First-principles data

formula & system & method & remark & result \\
\hline
gaseous RuF(CO)2⁺ & singlet, cation of: dicarbonylfluororuthenium & ωB97X-D3(BJ) & a ground state's spin is unsure & zero-point vibrational energy 0.528 eV; minimum harmonic frequency ω$_{min}$ 108 cm^-1; ω$_{max}$ (harmonic) 2289 cm^-1 \\
gaseous Hdmae⁺ & doublet, cation of: 2-dimethylaminoethanol & ωB97X-D3(BJ) & - & zero-point vibrational energy 4.194 eV \\
gaseous Ag(allyl)⁺ & doublet, cation of: (allyl)silver & ωB97X-D3(BJ) & - & zero-point vibrational energy 1.865 eV \\
gaseous GaCl(OH)2 & name: chlorodihydroxogallium & ωB97X-D3(BJ) & - & zero-point vibrational energy 0.785 eV; minimum harmonic frequency ω$_{min}$ 146 cm^-1; ω$_{max}$ (harmonic) 3904 cm^-1 \\
gaseous YCl2I⁻ & doublet, anion of: dichloroiodoyttrium & ωB97X-D3(BJ) & - & zero-point vibrational energy 0.061 eV \\
gaseous Nb(O)H⁻ & quartet, anion of: hydridooxoniobium & ωB97X-D3(BJ) & a ground state's spin is unsure & zero-point vibrational energy 0.175 eV \\
gaseous AlMe2⁻ & singlet, anion of: dimethylaluminium & ωB97X-D3(BJ) & - & zero-point vibrational energy 1.853 eV \\
gaseous Ru(C4H6) & name: (butadiene)ruthenium & ωB97X-D3(BJ) & - & zero-point vibrational energy 2.394 eV \\
gaseous GaH(NH2)⁻ & singlet, anion of: amidohydridogallium & ωB97X-D3(BJ) & - & zero-point vibrational energy 0.780 eV; minimum harmonic frequency ω$_{min}$ 155 cm^-1; ω$_{max}$ (harmonic) 3664 cm^-1 \\
gaseous NbMe⁻ & quartet, anion of: methylniobium & ωB97X-D3(BJ) & a ground state's spin is unsure & zero-point vibrational energy 0.882 eV; minimum harmonic frequency ω$_{min}$ 362 cm^-1; ω$_{max}$ (harmonic) 3039 cm^-1 \\
gaseous Ir(CO) & name: carbonyliridium & ωB97X-D3(BJ) & - & zero-point vibrational energy 0.223 eV \\
gaseous MoSCl2⁻ & quartet, anion of: dichlorosulfidomolybdenum & ωB97X-D3(BJ) & - & zero-point vibrational energy 0.095 eV \\
gaseous GaCl & name: gallium monochloride & ωB97X-D3(BJ) & - & zero-point vibrational energy 0.023 eV; harmonic vibrational frequency 375 cm^-1 \\
gaseous SnCl2(OMe)⁺ & singlet, cation of: dichloro(methoxo)tin & ωB97X-D3(BJ) & - & zero-point vibrational energy 1.216 eV; minimum harmonic frequency ω$_{min}$ 63 cm^-1; ω$_{max}$ (harmonic) 3199 cm^-1 \\
gaseous PMe2⁺ & singlet, cation of: dimethylphosphorus & ωB97X-D3(BJ) & - & zero-point vibrational energy 1.976 eV \\
gaseous InMe2(nBu) & name: butyldimethylindium & ωB97X-D3(BJ) & - & zero-point vibrational energy 5.249 eV \\
gaseous SiMe(NH2)3 & name: triamino(methyl)silane & ωB97X-D3(BJ) & - & zero-point vibrational energy 3.166 eV \\
gaseous iPr⁻ & singlet, anion of: isopropyl radical & ωB97X-D3(BJ) & more diffuse functions might bind the anion more; the ion is at best metastable & zero-point vibrational energy 2.359 eV \\
gaseous TiCl3(OtBu)⁺ & doublet, cation of: (tert-butoxo)trichlorotitanium & ωB97X-D3(BJ) & the ion is at best metastable & zero-point vibrational energy 3.486 eV \\
gaseous MoCl2(NH2) & name: amidodichloromolybdenum & ωB97X-D3(BJ) & - & zero-point vibrational energy 0.754 eV; minimum harmonic frequency ω$_{min}$ 98 cm^-1; ω$_{max}$ (harmonic) 3643 cm^-1 \\
gaseous VBr & name: vanadium monobromide & ωB97X-D3(BJ) & - & zero-point vibrational energy 0.019 eV; harmonic vibrational frequency 308 cm^-1 \\
gaseous Al(NH2)3⁺ & doublet, cation of: triamidoaluminium & ωB97X-D3(BJ) & - & zero-point vibrational energy 2.071 eV \\
gaseous Rh(Me-amd)(cod)⁺ & doublet, cation of: (1,5-cyclooctadiene)(N,N'-dimethylacetamidinato)rhodium & ωB97X-D3(BJ) & - & zero-point vibrational energy 8.645 eV \\
gaseous GaH3(py)⁺ & doublet, cation of: trihydrido(pyridine)gallium & ωB97X-D3(BJ) & - & zero-point vibrational energy 2.998 eV \\
gaseous InH2(SiMe3)⁻ & doublet, anion of: dihydrido(trimethylsilyl)indium & ωB97X-D3(BJ) & - & zero-point vibrational energy 3.304 eV \\
gaseous Hf(iPr)Cl3 & name: trichloro(isopropyl)hafnium & ωB97X-D3(BJ) & - & zero-point vibrational energy 2.610 eV \\
gaseous Mo(O)Me⁺ & triplet, cation of: methyloxomolybdenum & ωB97X-D3(BJ) & - & zero-point vibrational energy 1.019 eV; minimum harmonic frequency ω$_{min}$ 36 cm^-1; ω$_{max}$ (harmonic) 3167 cm^-1 \\
gaseous SbCl2(NCO)⁺ & doublet, cation of: dichloro(isocyanato)antimony & ωB97X-D3(BJ) & - & zero-point vibrational energy 0.431 eV; minimum harmonic frequency ω$_{min}$ 29 cm^-1; ω$_{max}$ (harmonic) 2334 cm^-1 \\
gaseous Co(acac) & name: (acetylacetonato)cobalt & ωB97X-D3(BJ) & - & zero-point vibrational energy 3.080 eV \\
gaseous iPrCpH & name: 1-isopropylcyclopentadiene & ωB97X-D3(BJ) & - & zero-point vibrational energy 4.872 eV \\
gaseous OsBr2⁻ & quartet, anion of: osmium dibromide & ωB97X-D3(BJ) & - & zero-point vibrational energy 0.037 eV \\
gaseous GeH3(SiH3)⁺ & doublet, cation of: (silyl)germane & ωB97X-D3(BJ) & - & zero-point vibrational energy 1.251 eV; minimum harmonic frequency ω$_{min}$ 110 cm^-1; ω$_{max}$ (harmonic) 2326 cm^-1 \\